Calculated properties

Task: estimate the LAK on r²SCAN geometries result for a Zn atom (bonded to 4 O; 2.47 Å from the defect) at interstitial H (charge -1; as H on metal; nearest metals Zn at 1.6 Å, In at 2.1 Å, Zn at 2.5 Å, Ga at 2.5 Å and Zn at 3.2 Å) in In-Ga-Zn oxide (amorphous, 2:1:2 metal atomic ratio) (remark: such values missed their lab check; a learned potential made the glass; usually not the lowest form at this charge; includes a lasting rearrangement of the glass).
Answer: electric quadrupole interaction constant C_Q(⁶⁷Zn) -13.6 MHz

Q: What does HSE06 on r²SCAN geometries give for a Zn atom (neighbours O at 1.89, 2.06, 2.07, 2.07 and 2.31 Å; nearest metal In at 2.98 Å; 3.09 Å from the defect) at interstitial H (charge +1; as a hydroxyl; nearest metals Zn at 2.3 Å, In at 2.5 Å, Zn at 2.6 Å, Ga at 2.6 Å and Zn at 2.8 Å) in non-crystalline InGaZnO$_4$ (remark: such values missed their lab check; a learned potential made the glass)?
A: The electric quadrupole interaction constant C_Q(⁶⁷Zn) is -17.6 MHz and the asymmetry η$_Q$ of the quadrupole coupling tensor is 0.29.

Q: What does LAK on r²SCAN geometries give for a Zn atom (bonded to 4 O and 1 H; to 4 O without the defect; 1.86 Å from the defect) at interstitial H (charge -1; as H on metal; nearest metals In at 1.8 Å, Zn at 1.9 Å, Zn at 1.9 Å, Zn at 2.3 Å and Ga at 3.2 Å) in In-Ga-Zn oxide (amorphous, 2:1:1 metal atomic ratio) (remark: such values missed their lab check; a learned potential made the glass; usually not the lowest form at this charge)?
A: The electric quadrupole interaction constant C_Q(⁶⁷Zn) is -14.3 MHz.

Task: estimate the HSE06 on r²SCAN geometries result for a Zn atom (bonded to 4 O; 3.83 Å from the defect) at an O vacancy holding one H (charge +1; as H on metal; the missing O was bonded to 3 In and 1 Zn; nearest metals Zn at 1.8 Å, In at 2.1 Å, In at 2.5 Å, In at 2.6 Å and Zn at 3.6 Å) in In-Ga-Zn oxide (amorphous, 3:1:2 metal atomic ratio) (remark: such values missed their lab check; a learned potential made the glass).
Answer: electric quadrupole interaction constant C_Q(⁶⁷Zn) 13.8 MHz

Q: What does LAK on r²SCAN geometries give for a Zn atom (bonded to 3 O; to 4 O without the defect; 1.78 Å from the defect) at an O vacancy (charge 0; the missing O was bonded to 1 In and 3 Zn; nearest metals Zn at 1.8 Å, Zn at 1.8 Å, Zn at 1.8 Å, In at 2.2 Å and Zn at 3.1 Å) in amorphous indium-zinc oxide (1:3 In:Zn) (remark: such values missed their lab check; a learned potential made the glass; includes a lasting rearrangement of the glass)?
A: The electric quadrupole interaction constant C_Q(⁶⁷Zn) is 15.5 MHz.

Q: What does HSE06 on r²SCAN geometries give for a Zn atom (bonded to 4 O; to 5 O without the defect; 2.58 Å from the defect) at an O vacancy (charge 0; the missing O was bonded to 1 In and 3 Zn; nearest metals In at 1.5 Å, Zn at 1.8 Å, Zn at 1.9 Å, Zn at 2.6 Å and Zn at 3.0 Å) in amorphous In-Ga-Zn oxide (In:Ga:Zn = 5:1:6) (remark: such values missed their lab check; a learned potential made the glass)?
A: The electric quadrupole interaction constant C_Q(⁶⁷Zn) is 10.9 MHz.

Q: What does LAK on r²SCAN geometries give for a Zn atom (bonded to 4 O; 3.39 Å from the defect) at an O vacancy (charge 0; the missing O was bonded to 2 Ga and 1 Zn; nearest metals Ga at 1.6 Å, Ga at 1.6 Å, Zn at 2.9 Å, Zn at 3.4 Å and Zn at 3.4 Å) in amorphous gallium-zinc oxide (1:2 Ga:Zn) (remark: such values missed their lab check; a learned potential made the glass; includes a lasting rearrangement of the glass)?
A: The electric quadrupole interaction constant C_Q(⁶⁷Zn) is 17.5 MHz.

Q: What does LAK on r²SCAN geometries give for a Zn atom (bonded to 4 O at 1.94 to 2.09 Å) in amorphous In-Ga-Zn oxide (In:Ga:Zn = 1:3:6) (defect-free, quenched sample 3) (remark: such values missed their lab check; a learned potential made the glass)?
A: The electric quadrupole interaction constant C_Q(⁶⁷Zn) is 13.5 MHz.

Q: What does HSE06 on r²SCAN geometries give for a Zn atom (bonded to 3 O; to 4 O without the defect; 3.48 Å from the defect) at interstitial H (charge -1; as a hydroxyl; nearest metals Ga at 2.4 Å, Ga at 2.5 Å, Ga at 2.5 Å, Ga at 2.7 Å and In at 3.3 Å) in In-Ga-Zn oxide (amorphous, 1:3:2 metal atomic ratio) (remark: such values missed their lab check; a learned potential made the glass; it may ionize in a larger cell; metals trap two of the electrons, and in HSE06 such forms are almost never as stable as charge +1)?
A: The electric quadrupole interaction constant C_Q(⁶⁷Zn) is 43.4 MHz.

Task: estimate the HSE06 on r²SCAN geometries result for a Zn atom (bonded to 4 O at 1.89 to 2.44 Å) in In-Ga-Zn oxide (amorphous, 1:1:2 metal atomic ratio) (quenched structure 5, no defects) (remark: such values missed their lab check; a learned potential made the glass).
Answer: electric quadrupole interaction constant C_Q(⁶⁷Zn) 43.4 MHz

Q: What does LAK on r²SCAN geometries give for a Zn atom (with a share of the trapped electrons; neighbours O at 1.99, 2.00 and 2.12 Å; nearest metal Zn at 2.46 Å; 1.77 Å from the defect) at an O vacancy holding one H (charge -1; as H on metal; the missing O was bonded to 4 Zn; nearest metals Zn at 1.4 Å, Zn at 1.6 Å, Zn at 1.8 Å, Zn at 2.2 Å and Zn at 3.6 Å) in amorphous Ga-Zn oxide (Ga:Zn = 1:5) (remark: such values missed their lab check; a learned potential made the glass; metals trap two of the electrons, and in HSE06 such forms are almost never as stable as charge +1)?
A: The electric quadrupole interaction constant C_Q(⁶⁷Zn) is 18.7 MHz and the asymmetry η$_Q$ of the quadrupole coupling tensor is 0.41.

Q: What does r²SCAN with semicore states give for a Zn atom (bonded to 4 O at 1.93 to 2.04 Å) in amorphous gallium-zinc oxide (1:1 Ga:Zn) (quenched structure 1, no defects) (remark: such values missed their lab check; a learned potential made the glass)?
A: The electric quadrupole interaction constant C_Q(⁶⁷Zn) is 16.7 MHz.

Task: estimate the r²SCAN result for a Zn atom (bonded to 5 O at 2.06 to 2.09 Å) in amorphous indium-zinc oxide (1:5 In:Zn) (quenched structure 1, no defects) (remark: such values missed their lab check; a learned potential made the glass).
Answer: electric quadrupole interaction constant C_Q(⁶⁷Zn) 14.7 MHz and asymmetry η$_Q$ of the quadrupole coupling tensor 0.46

Q: What does r²SCAN give for a Zn atom (bonded to 4 O; 2.62 Å from the defect) at interstitial H (charge -1; as H on metal; nearest metals Zn at 1.7 Å, Zn at 1.8 Å, Zn at 2.4 Å, Zn at 2.6 Å and Zn at 2.6 Å) in In-Ga-Zn oxide (amorphous, 1:1:4 metal atomic ratio) (remark: such values missed their lab check; a learned potential made the glass; usually not the lowest form at this charge)?
A: The electric quadrupole interaction constant C_Q(⁶⁷Zn) is 13.2 MHz and the asymmetry η$_Q$ of the quadrupole coupling tensor is 0.47.

Task: estimate the LAK on r²SCAN geometries result for a Zn atom (bonded to 4 O; 3.13 Å from the defect) at interstitial H (charge +1; as a hydroxyl; nearest metals In at 2.4 Å, In at 2.5 Å, In at 2.6 Å, Ga at 3.1 Å and In at 3.1 Å) in In-Ga-Zn oxide (amorphous, 3:1:1 metal atomic ratio) (remark: such values missed their lab check; a learned potential made the glass).
Answer: electric quadrupole interaction constant C_Q(⁶⁷Zn) 21.9 MHz

Q: What does HSE06 on r²SCAN geometries give for a Zn atom (bonded to 5 O at 1.92 to 2.11 Å) in amorphous In-Zn oxide (In:Zn = 2:1) (defect-free, quenched sample 1) (remark: such values missed their lab check; a learned potential made the glass)?
A: The electric quadrupole interaction constant C_Q(⁶⁷Zn) is -6.1 MHz.